Simulation summary

r2SCAN gives gold in Fm-3m (pure shear stress on the (110) plane in the [001] direction) (remark: past the first instability in r2SCAN) an Au–Au distance for the most elongated Au–Au neighbor pair under 10.5% shear strain of 3.061 angstrom, an Au–Au distance for the most elongated Au–Au neighbor pair under 12.2% shear strain of 3.091 angstrom, an Au–Au distance for the most elongated Au–Au neighbor pair under 14% shear strain of 3.123 angstrom, an Au–Au distance for the most elongated Au–Au neighbor pair under 15.8% shear strain of 3.157 angstrom and an Au–Au distance for the most elongated Au–Au neighbor pair under 17.5% shear strain of 3.192 angstrom.